- TiReFe4 [F-43m], on the lattice of TiMnFe4: PBEsol+DMFT largest long-lived d-shell local moment in the paramagnetic state 0.998 μ_B, largest instantaneous d-shell magnetic moment 2.054 μ_B, mass enhancement factor 2.151
- PbMnCdF6 [P312], on the lattice of PbMnZnF6: PBEsol+DMFT largest long-lived d-shell local moment in the paramagnetic state 4.899 μ_B, largest instantaneous d-shell magnetic moment 4.909 μ_B
- MgLa2Co2 [Cmmm], +1.2% uniaxial strain along [001]: PBEsol+DMFT largest long-lived d-shell local moment in the paramagnetic state 0.388 μ_B, largest instantaneous d-shell magnetic moment 1.482 μ_B, mass enhancement factor 1.444
- FePt2Co2 [Imm2]: PBEsol+DMFT largest long-lived d-shell local moment in the paramagnetic state 2.377 μ_B, largest instantaneous d-shell magnetic moment 2.689 μ_B
- Al10Pt2WMoTa2 [Fmm2], at a pressure of 5 GPa: PBEsol+DMFT largest long-lived d-shell local moment in the paramagnetic state 0.084 μ_B, largest instantaneous d-shell magnetic moment 1.697 μ_B, mass enhancement factor 1.019
- dititanium oxide [P4_2/mnm], with the lattice vectors of Zr2O: PBEsol+DMFT largest long-lived d-shell local moment in the paramagnetic state 0.289 μ_B, largest instantaneous d-shell magnetic moment 1.641 μ_B, mass enhancement factor 1.444
- TaRhCoPt [Pmmm], -1% uniaxial strain along [001]: PBEsol+DMFT largest long-lived d-shell local moment in the paramagnetic state 0.384 μ_B, largest instantaneous d-shell magnetic moment 1.485 μ_B, mass enhancement factor 1.470
- CuClI [P-1], uniaxial strain ε = -0.75% along [100]: PBEsol+DMFT largest long-lived d-shell local moment in the paramagnetic state 0.014 μ_B, largest instantaneous d-shell magnetic moment 0.301 μ_B, mass enhancement factor 1.002
- SnNi6Ca2C [R-3m], (0001)-plane biaxial strain: -1.2%: PBEsol+DMFT largest long-lived d-shell local moment in the paramagnetic state 0.059 μ_B, largest instantaneous d-shell magnetic moment 0.981 μ_B, mass enhancement factor 1.316
- MoWNb [C2/m], at a pressure of 16 GPa: PBEsol+DMFT largest long-lived d-shell local moment in the paramagnetic state 0.016 μ_B, largest instantaneous d-shell magnetic moment 1.732 μ_B, mass enhancement factor 1.054
- Hf3Pd2Al3 [P-62m], -3% uniaxial strain along [1-100]: PBEsol+DMFT largest long-lived d-shell local moment in the paramagnetic state 0.019 μ_B, largest instantaneous d-shell magnetic moment 0.845 μ_B, mass enhancement factor 1.005
- FeIr2Co [Pmmn]: PBEsol+DMFT largest long-lived d-shell local moment in the paramagnetic state 1.252 μ_B, largest instantaneous d-shell magnetic moment 2.133 μ_B, mass enhancement factor 2.029
- Mn5Ca5O13 [P4/m]: PBEsol+DMFT (remark: not the ground state) largest long-lived d-shell local moment in the paramagnetic state 3.806 μ_B, largest instantaneous d-shell magnetic moment 3.910 μ_B
- ZnFe2RuC [P4/mmm], uniaxial strain ε = +2.4% along [001]: PBEsol+DMFT largest long-lived d-shell local moment in the paramagnetic state 1.394 μ_B, largest instantaneous d-shell magnetic moment 2.088 μ_B, mass enhancement factor 3.722
- Ni5TiAs [P4/mmm]: PBEsol+DMFT largest long-lived d-shell local moment in the paramagnetic state 0.041 μ_B, largest instantaneous d-shell magnetic moment 1.601 μ_B, mass enhancement factor 1.303
- C12H20CoN2O12 [C2/m], at 2 GPa: PBEsol+DMFT largest long-lived d-shell local moment in the paramagnetic state 2.864 μ_B, largest instantaneous d-shell magnetic moment 2.886 μ_B
- AlPt2Cr [P4/mmm]: PBEsol+DMFT largest long-lived d-shell local moment in the paramagnetic state 3.963 μ_B, largest instantaneous d-shell magnetic moment 4.107 μ_B
- Mo3SSe5 [Cm]: PBEsol+DMFT largest long-lived d-shell local moment in the paramagnetic state 0.078 μ_B, largest instantaneous d-shell magnetic moment 1.754 μ_B
- CoRu2Ni [P4/mmm]: PBEsol+DMFT largest long-lived d-shell local moment in the paramagnetic state 0.471 μ_B, largest instantaneous d-shell magnetic moment 1.578 μ_B, mass enhancement factor 1.528
- Ag2Au2Ti7Zr [I4mm]: PBEsol+DMFT largest long-lived d-shell local moment in the paramagnetic state 0.111 μ_B, largest instantaneous d-shell magnetic moment 1.677 μ_B, mass enhancement factor 1.153
- Pt5CoFe [R3m], uniaxial strain ε = +1.5% along [0001]: PBEsol+DMFT largest long-lived d-shell local moment in the paramagnetic state 2.704 μ_B, largest instantaneous d-shell magnetic moment 2.902 μ_B
- CuPdPtRu [F-43m], with the lattice vectors of FePtPdCu: PBEsol+DMFT largest long-lived d-shell local moment in the paramagnetic state 1.059 μ_B, largest instantaneous d-shell magnetic moment 1.826 μ_B, mass enhancement factor 1.931
- Ni5Cd [Cmmm]: PBEsol+DMFT largest long-lived d-shell local moment in the paramagnetic state 0.293 μ_B, largest instantaneous d-shell magnetic moment 1.012 μ_B, mass enhancement factor 2.249
- Ga2Ru [Fddd], with the lattice vectors of FeGa2: PBEsol+DMFT largest long-lived d-shell local moment in the paramagnetic state 0.000 μ_B, largest instantaneous d-shell magnetic moment 1.428 μ_B
- MnAgF3 [Pm-3m]: PBEsol+DMFT largest long-lived d-shell local moment in the paramagnetic state 4.890 μ_B, largest instantaneous d-shell magnetic moment 4.901 μ_B
- Co2ZrEr [P4/mmm]: PBEsol+DMFT largest long-lived d-shell local moment in the paramagnetic state 0.386 μ_B, largest instantaneous d-shell magnetic moment 1.468 μ_B, mass enhancement factor 1.659
- NiPt3 [P4/mmm], uniaxial strain ε = +0.8% along [001]: PBEsol+DMFT largest long-lived d-shell local moment in the paramagnetic state 0.346 μ_B, largest instantaneous d-shell magnetic moment 1.065 μ_B, mass enhancement factor 1.313
- Ni2PtCo2Mn3 [Fmm2], under biaxial strain of +2.4% in the (001) plane, other dimensions fixed: PBEsol+DMFT largest long-lived d-shell local moment in the paramagnetic state 3.383 μ_B, largest instantaneous d-shell magnetic moment 3.577 μ_B
- CuRuCaSi2 [I-4m2], (001)-plane biaxial strain: -1.5%: PBEsol+DMFT largest long-lived d-shell local moment in the paramagnetic state 0.120 μ_B, largest instantaneous d-shell magnetic moment 1.400 μ_B, mass enhancement factor 1.075
- NbZr2HfS8 [C222]: PBEsol+DMFT largest long-lived d-shell local moment in the paramagnetic state 0.298 μ_B, largest instantaneous d-shell magnetic moment 1.681 μ_B, mass enhancement factor 1.116
- IrRu7 [P4/mmm]: PBEsol+DMFT largest long-lived d-shell local moment in the paramagnetic state 0.537 μ_B, largest instantaneous d-shell magnetic moment 1.651 μ_B, mass enhancement factor 1.727
- LaMnGe [P4/nmm], -2% uniaxial strain along [001]: PBEsol+DMFT largest long-lived d-shell local moment in the paramagnetic state 2.508 μ_B, largest instantaneous d-shell magnetic moment 2.985 μ_B